Q: What does r2SCAN meta-GGA give for Cs5AuO2Se (P4/mmm)?
A: The optical reflectivity at a wavelength of 589 nm is 12.31 %, the refractive index at 589 nm is 2.079, the imaginary part of the refractive index at 589 nm is 0.050, the refractive index at 193 nm is 1.522 and the imaginary part of the refractive index at 193 nm is 0.956.

Q: What does GGA-PBEsol give for orthorhombic TiIr (Pmma, no. 51)?
A: The optical reflectivity at a wavelength of 589 nm is 57.27 % and the refractive index at 193 nm is 1.076.

Task: estimate the GGA-PBEsol result for tetragonal Pd5ZnBi (P4/mmm, no. 123) (under biaxial strain of +3% in the (001) plane).
Answer: optical reflectivity at a wavelength of 589 nm 65.11 %, refractive index at 589 nm 2.450, imaginary part of the refractive index at 589 nm 4.023, refractive index at 193 nm 1.284 and imaginary part of the refractive index at 193 nm 1.597

Task: estimate the GGA-PBEsol result for tetragonal BaAg2As2 (I4/mmm, no. 139) (+1.6% [001] uniaxial strain).
Answer: optical reflectivity at a wavelength of 589 nm 38.45 %, refractive index at 589 nm 2.656, imaginary part of the refractive index at 589 nm 1.973, refractive index at 193 nm 1.376 and imaginary part of the refractive index at 193 nm 1.833

Task: estimate the HSE06+BSE result for YbFCl (P4/nmm) (at 3 GPa).
Answer: optical reflectivity at a wavelength of 589 nm 9.652 % and refractive index at 589 nm 1.901

Task: estimate the HSE06 hybrid DFT result for trigonal ZnO (P3m1, no. 156) (under biaxial strain of +2.4% in the (0001) plane).
Answer: optical reflectivity at a wavelength of 589 nm 11.90 %, refractive index at 589 nm 2.053, imaginary part of the refractive index at 589 nm 0.000, refractive index at 193 nm 1.900 and imaginary part of the refractive index at 193 nm 0.360
Experiment gives unstrained ZnO (P63mc) a refractive index of 2.008 (298 K).

Task: estimate the evGW@r2SCAN result for cubic Tl2RbAsF6 (Fm-3m, no. 225) (at the lattice parameters of Cs2RbAsF6).
Answer: optical reflectivity at a wavelength of 589 nm 5.520 %, refractive index at 589 nm 1.614, imaginary part of the refractive index at 589 nm 0.000, refractive index at 193 nm 1.816 and imaginary part of the refractive index at 193 nm 0.150

Task: estimate the DFT-LDA result for monoclinic Zr2S3 (C2/m, no. 12).
Answer: optical reflectivity at a wavelength of 589 nm 28.41 %, refractive index at 589 nm 1.891, imaginary part of the refractive index at 589 nm 1.486, refractive index at 193 nm 2.105 and imaginary part of the refractive index at 193 nm 2.049

Q: What does GGA-PBEsol give for Na2Li2TiS2O2 (C2/m) (at 4 GPa)?
A: The optical reflectivity at a wavelength of 589 nm is 26.00 %, the refractive index at 589 nm is 2.838, the imaginary part of the refractive index at 589 nm is 0.781, the refractive index at 193 nm is 1.877 and the imaginary part of the refractive index at 193 nm is 1.056.

Task: estimate the r2SCAN meta-GGA result for tetragonal Cs5AuO2S (P4/mmm, no. 123).
Answer: optical reflectivity at a wavelength of 589 nm 12.09 %, refractive index at 589 nm 2.063, imaginary part of the refractive index at 589 nm 0.060, refractive index at 193 nm 1.611 and imaginary part of the refractive index at 193 nm 0.916

Task: estimate the GGA-PBEsol result for tetragonal AlSc2CSn (P4/mmm, no. 123).
Answer: optical reflectivity at a wavelength of 589 nm 49.40 %, refractive index at 589 nm 3.177, imaginary part of the refractive index at 589 nm 2.769, refractive index at 193 nm 1.332 and imaginary part of the refractive index at 193 nm 1.992

Task: estimate the HSE06+BSE result for tetragonal Sr2Li2STeF2 (P4mm, no. 99).
Answer: optical reflectivity at a wavelength of 589 nm 14.92 % and refractive index at 589 nm 2.259

Q: What does GGA-PBEsol give for cubic CrRuFeAl (F-43m, no. 216)?
A: The optical reflectivity at a wavelength of 589 nm is 66.67 %, the refractive index at 589 nm is 5.032 and the refractive index at 193 nm is 1.011.

Q: What does r2SCAN meta-GGA give for orthorhombic HfSn2 (Cmcm, no. 63) (applied [001]–[010] shear of +4.5%)?
A: The optical reflectivity at a wavelength of 589 nm is 55.96 %, the refractive index at 589 nm is 3.938, the imaginary part of the refractive index at 589 nm is 3.374, the refractive index at 193 nm is 1.048 and the imaginary part of the refractive index at 193 nm is 2.806.

Task: estimate the HSE06+BSE result for SnGaSiN3 (Cc).
Answer: optical reflectivity at a wavelength of 589 nm 26.14 % and refractive index at 589 nm 3.092

Task: estimate the HSE06+BSE result for tetragonal YAlO2S (P4mm, no. 99) (under biaxial strain of -1.2% in the (001) plane).
Answer: optical reflectivity at a wavelength of 589 nm 14.86 % and refractive index at 589 nm 2.255

Q: What does r2SCAN meta-GGA give for Ti5Mo4Al (P4/mmm)?
A: The optical reflectivity at a wavelength of 589 nm is 52.11 %, the refractive index at 589 nm is 3.153, the imaginary part of the refractive index at 589 nm is 3.014, the refractive index at 193 nm is 1.051 and the imaginary part of the refractive index at 193 nm is 2.550.

Task: estimate the MVS result for Ti2PSb (P63/mmc) (+2% uniaxial strain along [11-20]).
Answer: optical reflectivity at a wavelength of 589 nm 43.15 %, refractive index at 589 nm 3.086, imaginary part of the refractive index at 589 nm 2.240, refractive index at 193 nm 1.889 and imaginary part of the refractive index at 193 nm 1.993

Task: estimate the HSE06+BSE result for stillwellite-type SrBPO5.
Answer: optical reflectivity at a wavelength of 589 nm 6.987 % and refractive index at 589 nm 1.719

Task: estimate the r2SCAN+rVV10 result for trigonal ordered Ge0.5Sn0.5STe (P-3m1, no. 164).
Answer: optical reflectivity at a wavelength of 589 nm 44.73 %, refractive index at 589 nm 2.993, imaginary part of the refractive index at 589 nm 2.391, refractive index at 193 nm 1.343 and imaginary part of the refractive index at 193 nm 2.484

Task: estimate the MS1 result for tetragonal Hf2InGe (P4/mmm, no. 123).
Answer: optical reflectivity at a wavelength of 589 nm 65.29 %, refractive index at 589 nm 3.092, imaginary part of the refractive index at 589 nm 4.346, refractive index at 193 nm 1.527 and imaginary part of the refractive index at 193 nm 2.586

Task: estimate the r2SCAN meta-GGA result for cubic Hf3NbAl12 (Im-3m, no. 229) (at the lattice parameters of Ti3NbAl12).
Answer: optical reflectivity at a wavelength of 589 nm 50.81 %, refractive index at 589 nm 2.281, imaginary part of the refractive index at 589 nm 2.790, refractive index at 193 nm 1.484 and imaginary part of the refractive index at 193 nm 2.863

Q: What does DFT-LDA give for tetragonal ZrAg5 (P4/mmm, no. 123)?
A: The optical reflectivity at a wavelength of 589 nm is 73.66 %, the refractive index at 589 nm is 1.482, the imaginary part of the refractive index at 589 nm is 4.043, the refractive index at 193 nm is 1.029 and the imaginary part of the refractive index at 193 nm is 1.546.

Q: What does r2SCAN meta-GGA give for tetragonal Y3PdMg2 (P4/mmm, no. 123)?
A: The optical reflectivity at a wavelength of 589 nm is 50.14 %, the refractive index at 589 nm is 2.224, the imaginary part of the refractive index at 589 nm is 2.729, the refractive index at 193 nm is 1.102 and the imaginary part of the refractive index at 193 nm is 2.043.